[PBEsol] VNbO5 (Pm), +1.6% biaxial strain in the (001) plane, other dimensions held (remark: doubtful): electron effective mass m* = 0.75 m_0
[PBEsol] rhombohedral ZnTlGaO4 (R3m, rhombohedral), +2% [11-20] uniaxial strain (remark: doubtful: the gap is so narrow that the bands may be inverted): electron effective mass m* = 0.10 m_0
[PBE] tetragonal Ba2ZrSnO6 (P4/mmm, tetragonal), under uniaxial strain of -3% in the [001] direction, other dimensions fixed: electron effective mass m* = 0.33 m_0
[r2SCAN] monoclinic AgCrMn3O8 (C2/m, monoclinic): electron effective mass m* = 1.05 m_0
[PBE] tetragonal Sr2HfSnO6 (P4/m, tetragonal) (remark: doubtful): electron effective mass m* = 0.46 m_0
[r2SCAN] tetragonal BaCd2PAs (P4mm, tetragonal): electron effective mass m* = 0.24 m_0
[optB88-vdW] berlinite aluminum phosphate, under +3.6% shear between [1-100] and [11-20]: electron effective mass m* = 0.54 m_0
[optB88-vdW] YGa2AlN4 (P-42m): electron effective mass m* = 0.22 m_0
[PBEsol+D3] Ga2SeS (P63mc), +2% uniaxial strain along [1-100] (remark: doubtful): electron effective mass m* = 0.41 m_0
[r2SCAN+rVV10] orthorhombic BiSbTe3 (Pnma, orthorhombic): electron effective mass m* = 0.23 m_0
[GLLB-SC] hexagonal AlB2N3 (P6_3/mmc, hexagonal), external pressure of 6 GPa: electron effective mass m* = 0.64 m_0
[rVV10] triclinic Sn4Ge4Te9S3 (P1, triclinic) (remark: doubtful: the gap is so narrow that the bands may be inverted): electron effective mass m* = 0.31 m_0
[GLLB-SC] orthorhombic HfTi3O8 (Cmmm, orthorhombic), (100)-plane biaxial strain: -3%: electron effective mass m* = 0.95 m_0
[PBEsol] trigonal Mo4SeTe7 (P3m1, trigonal), -0.5% [1-100] uniaxial strain (remark: doubtful: the k-points may have missed a band edge, or a crossing of bands): electron effective mass m* = 0.82 m_0
[PBEsol] monoclinic magnesium hafnate (MgHfO3) (C2/m, monoclinic): electron effective mass m* = 1.55 m_0
[rev-vdW-DF2] monoclinic PbSnSSe (Pm, monoclinic), -3% biaxial strain parallel to (001), zero out-of-plane strain: electron effective mass m* = 0.22 m_0